First-principles data

Within AM05, hafnium molybdenum titanium silicide (HfMoTi2Si4) in Pm is found to have a density of states within about 0.2 eV of the Fermi energy of 0.546 states/eV per atom.

Within PET-OMat-S (machine-learned potential), K2PbSnBi2 in P3m1 is found to have a bulk modulus B0 of 18 GPa.

Within r2SCAN, Mg2ZnCdTe4 in Pm (-2.4% biaxial strain in the (001) plane) is found to have a longest Cd bond length in the first coordination shell of 2.813 Å and a strain perpendicular to the (001) plane of 2.332 %.

HfPtPdZn intermetallic in I-4m2 was studied in RPA@r2SCAN, where its heat of formation equals -0.85 eV/atom.